First-principles data

formula, space group, system, theory, remark, axial ¹⁸¹Ta hyperfine coupling b (A∥ = a + 2b) [MHz]
monoclinic hafnium oxide, "P21/c, #14", "(Ta_Hf–H_i) defect complex, charge +1, spin 1/2, about C1 symmetry, nucleus: Ta with 7 O at 2.06 to 2.19 Å and 1 H at 2.35 Å, part of the defect and with the most spin", HSE06, "transition-metal guests' couplings missed their lab check; this charge is never the stable one; the orbital term is left out, and may be large; the isotropic part lacks core polarization; in a test radical the isotropic part was over 25% off the all-electron value", -69.4